HSE06 (relaxed in HSE06) run on interstitial H in amorphous Ga2O3, 180-atom sample no. 6, Fermi level at the conduction band minimum, against ½H2 (remark: a learned potential made the glass; not checked against measurements) finished: formation energy at the most stable site in charge state +1 = -0.47 eV, formation energy of the charge -1 defect at its most stable site, with only hydrides counted in the -1 state = 0.25 eV